DFT results

When CsBa4Si5 (Cmcm) is calculated with r2SCAN+rVV10, the γ (most stable face and termination) is 0.09 J m-2.
When Ho2Zn6Si3 (P-62m) is calculated with DFT-r2SCAN, the γ (most stable face and termination) is 1.08 J m-2, the work function Φ for the most stable facet and termination is 4.08 eV and the Si fraction of the lowest-energy surface in top view is 33 %.
When Ac2AsS (R-3m) is calculated with DFT-r2SCAN, the γ (most stable face and termination) is 0.62 J m-2 and the work function Φ for the most stable facet and termination is 2.15 eV.
We ran DFT-r2SCAN on BaLa5Hf12N18 (C2/m) and found that its γ (most stable face and termination) is 0.78 J m-2 and its work function Φ for the most stable facet and termination is 2.95 eV.
We ran DFT-r2SCAN on Sr3Al10Si2 (I4/mmm) and found that its γ (most stable face and termination) is 0.71 J m-2.
We ran DFT-r2SCAN on ZrAl8C7 (R-3m) and found that its γ (most stable face and termination) is 1.23 J m-2 and its work function Φ for the most stable facet and termination is 4.11 eV.
When La4CuGaP2F2 (P63/mmc) is calculated with DFT-r2SCAN, the γ (most stable face and termination) is 0.53 J m-2 and the work function Φ for the most stable facet and termination is 1.81 eV.
When Ba2Ac3As2S3 (I4/mmm) is calculated with DFT-r2SCAN, the γ (most stable face and termination) is 0.33 J m-2 and the work function Φ for the most stable facet and termination is 1.58 eV.
When HfTiN (Cmmm) is calculated with DFT-r2SCAN, the γ (most stable face and termination) is 2.22 J m-2 and the work function Φ for the most stable facet and termination is 3.62 eV.
When La2SbTe (P4/mmm) is calculated with r2SCAN+rVV10, the γ (most stable face and termination) is 0.56 J m-2 and the work function Φ for the most stable facet and termination is 2.73 eV.
We ran DFT-r2SCAN on SrYPd2 (Pmmn) and found that its γ (most stable face and termination) is 0.37 J m-2 and its work function Φ for the most stable facet and termination is 2.20 eV.
When SrLaO (C2/m) is calculated with r2SCAN+rVV10, the γ (most stable face and termination) is 0.40 J m-2 and the work function Φ for the most stable facet and termination is 2.80 eV.